Simulation summary

crystal	system	functional	remark	standard deviation over sites of the formation energy (charge 0) [eV]
O-site vacancy in amorphous quaternary In–Sn–Zn–O, In:Sn:Zn = 3:1:2	EF at the CBM, referenced to ½O2	HISS	a learned potential made the glass; not checked against measurements; some of its traps are shallow in r2SCAN, and may ionise in a larger cell; at some sites another trap is over 1 eV lower	0.43